Computed values

[HSE06 on r²SCAN+rVV10 geometries] polar Pca2₁ phase of ZrO2 with 6.25 cat.% La and compensating vacancies on 1.56% of O sites, (001) film, equibiaxial strain -1%, one SQS realization (Zr30La2O63), lowest unconstrained path found for polarization switching in 32 f.u.: calculated E_gap (at the transition state) = 5.05 eV
[DFT-LDA] Y-doped antipolar orthorhombic Pbca HfO2 with 6.25% Y on the cation sites and 1.56% charge-compensating O vacancies on the O sites, lattice-matched to the polar phase's (111) plane under +1% biaxial strain, own minimum-energy orientation, cation disorder from a single Hf30Y2O63 SQS (remark: not checked against measurements): calculated E_gap (counting any defect levels) = 3.91 eV
[HSE06 on r²SCAN+rVV10 geometries] Ga/Y co-substituted wurtzite AlN with cation-site fractions of 12.5% Ga and 12.5% Y, relaxed lattice parameters and positions (zero stress), one Al36Ga6Y6N48 SQS, no configurational averaging (remark: this method missed its lab check): calculated E_gap (counting any defect levels) = 4.45 eV
[HSE06 on r²SCAN+rVV10 geometries] Zn/Ti co-substituted wurtzite AlN with cation-site fractions of 8.33% Zn and 8.33% Ti, (0001) film, equibiaxial strain +2%, one SQS realization (Al40Zn4Ti4N48), lowest unconstrained path found for polarization switching in 48 f.u.: calculated E_gap (at the transition state) = 2.80 eV